DFT results

Crystal & Case & Functional & Remark & Result \\
\hline
amorphous indium-gallium oxide (1:2 In:Ga) & Ga atom (bonded to 4 O; 3.86 Å from the defect) at an O vacancy (charge +2; the missing O was bonded to 1 In and 2 Ga; nearest metals Ga at 2.1 Å, In at 2.1 Å, Ga at 2.2 Å, Ga at 2.6 Å and Ga at 3.4 Å) & r²SCAN & such values missed their lab check; a learned potential made the glass & ⁷¹Ga quadrupole coupling C_Q (eQV_zz/h) 21.6 MHz; quadrupolar asymmetry parameter ηQ 0.51 \\
amorphous indium-gallium oxide (1:5 In:Ga) & Ga atom (bonded to 5 O at 1.88 to 2.04 Å), defect-free, quenched sample 3 & LAK on r²SCAN geometries & such values missed their lab check; a learned potential made the glass & ⁷¹Ga quadrupole coupling C_Q (eQV_zz/h) 16.5 MHz \\
amorphous indium-gallium oxide (3:1 In:Ga) & Ga atom (bonded to 5 O; 3.78 Å from the defect) at interstitial H (charge +1; as a hydroxyl; nearest metals Ga at 2.4 Å, In at 2.6 Å, In at 2.7 Å, In at 3.4 Å and In at 3.6 Å) & HSE06 on r²SCAN geometries & such values missed their lab check; a learned potential made the glass & ⁷¹Ga quadrupole coupling C_Q (eQV_zz/h) -23.9 MHz \\
amorphous In-Ga-Zn-O (In:Ga:Zn = 1:4:1) & Ga atom (bonded to 4 O at 1.82 to 1.91 Å), defect-free, quenched sample 8 & LAK on r²SCAN geometries & such values missed their lab check; a learned potential made the glass & ⁷¹Ga quadrupole coupling C_Q (eQV_zz/h) 15.3 MHz \\